DFT results

cubic SnFeCe3 (Pm-3m) was studied in PET-OMat-S (machine-learned potential), where its lowest ω_opt(Γ) (< 0 if imaginary) equals 59.48 cm⁻¹. Within DFT (r2SCAN), Au4Cu3 (I4/mmm) is found to have a lowest ω_opt(Γ) (< 0 if imaginary) of 45.39 cm⁻¹. Within PET-OMat-S (machine-learned potential), Ca2In3Cu2 (C2/m) is found to have a lowest ω_opt(Γ) (< 0 if imaginary) of 58.07 cm⁻¹. tetragonal PtCo4Ge4 (I4/mmm) was studied in MACE-MPA-0 (machine-learned potential), where its lowest ω_opt(Γ) (< 0 if imaginary) equals -79.94 cm⁻¹.